Calculated properties

Calculations on ZrO<sub>2</sub> (zirconium dioxide) (space group C2/m) with r2SCAN+SOC yield a valence spin splitting of 0.00 meV, a valence spin splitting coefficient α of 0.00 eV Å, a conduction spin splitting of 0.00 meV and a conduction spin splitting coefficient α of 0.00 eV Å.

Calculations on K<sub>2</sub>MgWO<sub>2</sub>(PO<sub>4</sub>)<sub>2</sub> (space group P4<sub>1</sub>2<sub>1</sub>2) with r2SCAN+SOC yield a valence spin splitting of 0.00 meV, a conduction spin splitting of 24 meV and a conduction spin splitting coefficient α of 0.12 eV Å.

With r2SCAN+SOC, we obtain for Al<sub>2</sub>Se<sub>3</sub> (aluminum selenide) (space group Cc) a valence spin splitting of 14 meV, a valence spin splitting coefficient α of 0.18 eV Å and a conduction spin splitting of 0.00 meV.

With r2SCAN+SOC, we obtain for CuPO<sub>4</sub> (space group Cc) a valence spin splitting of 11 meV, a valence spin splitting coefficient α of 0.07 eV Å and a conduction spin splitting of 0.00 meV.

With r2SCAN+SOC, we obtain for K<sub>4</sub>MgU<sub>3</sub>N<sub>8</sub> (space group R-3m) a valence spin splitting of 0.00 meV, a valence spin splitting coefficient α of 0.00 eV Å, a conduction spin splitting of 0.00 meV and a conduction spin splitting coefficient α of 0.00 eV Å.

Calculations on Li2BaGeSe3S (space group Cm) with r2SCAN+SOC yield a valence spin splitting of 3 meV, a valence spin splitting coefficient α of 0.12 eV Å, a conduction spin splitting of 0.00 meV and a conduction spin splitting coefficient α of 0.07 eV Å.

With r2SCAN+SOC, we obtain for Ba4SbTe2I (space group P2/m) a valence spin splitting of 0.00 meV, a valence spin splitting coefficient α of 0.00 eV Å, a conduction spin splitting of 0.00 meV and a conduction spin splitting coefficient α of 0.00 eV Å.

Calculations on Cs<sub>2</sub>HgGeTe<sub>4</sub> (space group I-42m) with r2SCAN+SOC yield a valence spin splitting of 0.00 meV, a conduction spin splitting of 0.00 meV and a conduction spin splitting coefficient α of 0.15 eV Å.

With r2SCAN+SOC, we obtain for SbP<sub>3</sub>O<sub>9</sub> (space group Cc) a valence spin splitting of 1 meV, a conduction spin splitting of 22 meV and a conduction spin splitting coefficient α of 0.13 eV Å.

With r2SCAN+SOC, we obtain for C<sub>20</sub>H<sub>8</sub>F<sub>10</sub>O<sub>4</sub> (space group P-1) a valence spin splitting of 0.00 meV, a valence spin splitting coefficient α of 0.00 eV Å, a conduction spin splitting of 0.00 meV and a conduction spin splitting coefficient α of 0.00 eV Å.

With r2SCAN+SOC, we obtain for AlTaO<sub>4</sub> (aluminum tantalate) (space group I4<sub>1</sub>md) a valence spin splitting of 0.00 meV, a conduction spin splitting of 37 meV and a conduction spin splitting coefficient α of 0.27 eV Å.

Calculations on Ba<sub>2</sub>Ti<sub>3</sub>Se<sub>8</sub> (space group C2/m) with r2SCAN+SOC yield a valence spin splitting of 0.00 meV, a valence spin splitting coefficient α of 0.00 eV Å, a conduction spin splitting of 0.00 meV and a conduction spin splitting coefficient α of 0.00 eV Å.